r2SCAN+rVV10 predicts that the band of the bend of OH bonded to Si (mixed with the Si-O stretch of OH bonded to Si; the higher in wavenumber of 2 such; one mode per cell) at the reacting site after the step O-H* + SiH2I2 → O-SiH2I* + HI on alpha-cristobalite SiO2 (101) surface carrying 4.9 × 10¹⁴ single silanols/cm² (1.6 nm² cell) (remark: not checked against measurements; the product may have lower forms) has an infrared intensity (per cell, field normal to the surface) of 170 km/mol.